Computed values

clean Si(001)-2×1, calculated in a cell of four dimers, neutral Te atom on Si's site, 1.18 nm² cell
functional: r2SCAN+rVV10
mean length of the Te atom's bonds to the host (in the second atomic layer): 2.65 Å
mean length of the Te atom's bonds to the host (in the third atomic layer (between the dimer rows)): 2.67 Å
mean length of the Te atom's bonds to the host (in the fourth atomic layer (between the dimer rows)): 2.67 Å
mean length of the Te atom's bonds to the host (in the sixth atomic layer): 2.64 Å
mean length of the Te atom's bonds to the host (in the ninth atomic layer): 2.65 Å

clean 2×1 two-atomic-layer Ge film on Si(001), neutral Te atom on Si's site, periodic surface cell, 2.36 nm²
functional: r2SCAN+rVV10
mean length of the Te atom's bonds to the host (in the third atomic layer (between the dimer rows)): 2.69 Å
mean length of the Te atom's bonds to the host (in the sixth atomic layer): 2.64 Å
mean length of the Te atom's bonds to the host (in the ninth atomic layer): 2.66 Å